Simulation summary

Compound  Space group  Theory  Result
Ca₃Sn₁₃  Amm2  DFT-r2SCAN  states at the Fermi level 0.40 per eV per atom
Sc₃TiO₆  P-1  r2SCAN+U  elastic constant (C44) 68.4 GPa; elastic constant (C55) 75.1 GPa; elastic constant (C66) 79.4 GPa; elastic constant (C14) -11.3 GPa; elastic constant (C15) -2.6 GPa; elastic constant (C16) 9.4 GPa
Mg₄MnSe₅  C2/m  DFT-r2SCAN  formation energy -1.34 eV/atom
ScMg₃  Pm-3m  DFT-r2SCAN  states at the Fermi level per eV per atom of its element (Sc 3d) 2.60